Crystal, Symmetry, Method, Result
BaHg4F12, Im-3m, r²SCAN, unscreened plasma energy of free electrons 2.64 eV; lowest plasmon 1.80 eV; width of clear window above plasmon 2.91 eV; sunlight absorbed by an opaque piece 56 %; daylight through a 10 nm film 96 %; mean interband ε2 from 800 to 2500 nm 1.3
SrY2Sn9, P4/mmm, r²SCAN, unscreened plasma energy of free electrons 6.29 eV; lowest plasmon 13.51 eV; plasmonic quality −ε1/ε2 at 633 nm 1.1; sunlight absorbed by an opaque piece 22 %; daylight through a 10 nm film 18 %; width of hyperbolic range 0.00 eV
Al₂Au₈Sn, C2/m, r²SCAN, unscreened plasma energy of free electrons 6.04 eV; least unscreened plasma energy over polarisations 5.95 eV; plasmonic quality −ε1/ε2 at 633 nm 0.85; sunlight absorbed by an opaque piece 24 %; daylight through a 10 nm film 20 %; width of hyperbolic range 0.00 eV
AuMg₁₁Y, C2/m, r²SCAN, unscreened plasma energy of free electrons 4.45 eV; least unscreened plasma energy over polarisations 4.10 eV; lowest plasmon 10.92 eV; plasmonic quality −ε1/ε2 at 633 nm 0.84; sunlight absorbed by an opaque piece 24 %; daylight through a 10 nm film 19 %
Al₃Cu₂Hf₃Pd, P6̄2m, r²SCAN, unscreened plasma energy of free electrons 2.90 eV; least unscreened plasma energy over polarisations 2.08 eV; lowest plasmon 16.26 eV; sunlight absorbed by an opaque piece 45 %; daylight through a 10 nm film 23 %; width of hyperbolic range 0.00 eV
CMoTa, P4/nmm, r²SCAN, unscreened plasma energy of free electrons 6.08 eV; least unscreened plasma energy over polarisations 5.72 eV; lowest plasmon 12.05 eV; sunlight absorbed by an opaque piece 40 %; daylight through a 10 nm film 19 %; width of hyperbolic range 0.00 eV
Cu₄Zr₃, I4/mmm, r²SCAN, unscreened plasma energy of free electrons 3.92 eV; least unscreened plasma energy over polarisations 2.67 eV; lowest plasmon 14.43 eV; sunlight absorbed by an opaque piece 44 %; daylight through a 10 nm film 18 %; width of hyperbolic range 0.00 eV
AsTe₅, Cmmm, r2SCAN+rVV10, unscreened plasma energy of free electrons 6.37 eV; least unscreened plasma energy over polarisations 4.07 eV; lowest plasmon 5.66 eV; plasmonic quality −ε1/ε2 at 633 nm 1.9; sunlight absorbed by an opaque piece 14 %; daylight through a 10 nm film 20 %
AuLa₂Se, Cmcm, r2SCAN+rVV10, unscreened plasma energy of free electrons 3.20 eV; least unscreened plasma energy over polarisations 1.43 eV; lowest plasmon 12.01 eV; plasmonic quality −ε1/ε2 at 633 nm 0.56; sunlight absorbed by an opaque piece 47 %; daylight through a 10 nm film 57 %
Pt₉ScSn₂, P4/mmm, r²SCAN, unscreened plasma energy of free electrons 2.67 eV; least unscreened plasma energy over polarisations 2.56 eV; lowest plasmon 22.76 eV; sunlight absorbed by an opaque piece 41 %; daylight through a 10 nm film 10 %; width of hyperbolic range 0.00 eV
V-phase AlSc₂Si₂, -, r²SCAN, unscreened plasma energy of free electrons 3.36 eV; lowest plasmon 16.47 eV; sunlight absorbed by an opaque piece 47 %; daylight through a 10 nm film 18 %; width of hyperbolic range 0.00 eV; mean interband ε2 from 800 to 2500 nm 26
CoNi₂, I4/mmm, r²SCAN, unscreened plasma energy of free electrons 7.11 eV; least unscreened plasma energy over polarisations 6.56 eV; lowest plasmon 11.76 eV; plasmonic quality −ε1/ε2 at 633 nm 0.42; sunlight absorbed by an opaque piece 28 %; daylight through a 10 nm film 18 %
CaGe₂, P6₃mc, r²SCAN, unscreened plasma energy of free electrons 1.51 eV; least unscreened plasma energy over polarisations 1.43 eV; lowest plasmon 14.33 eV; interband onset 0.58 eV; sunlight absorbed by an opaque piece 57 %; daylight through a 10 nm film 24 %
In₃Mg₃Y₂, Pmmm, r²SCAN, unscreened plasma energy of free electrons 4.40 eV; least unscreened plasma energy over polarisations 4.30 eV; lowest plasmon 12.14 eV; plasmonic quality −ε1/ε2 at 633 nm 0.12; sunlight absorbed by an opaque piece 39 %; daylight through a 10 nm film 20 %
ScMnRuSi2, I-4m2, r²SCAN, unscreened plasma energy of free electrons 3.78 eV; least unscreened plasma energy over polarisations 3.60 eV; lowest plasmon 17.73 eV; sunlight absorbed by an opaque piece 46 %; daylight through a 10 nm film 24 %; width of hyperbolic range 0.00 eV
Ni4GaAl, C2/m, r²SCAN, unscreened plasma energy of free electrons 5.52 eV; least unscreened plasma energy over polarisations 5.28 eV; lowest plasmon 18.12 eV; plasmonic quality −ε1/ε2 at 633 nm 0.51; sunlight absorbed by an opaque piece 37 %; daylight through a 10 nm film 37 %